Simulation summary

- willemite-type zinc germanate: HSE06 smallest HSE06 direct gap between the first and second conduction bands near the band edge (up to 5 eV) 2.78 eV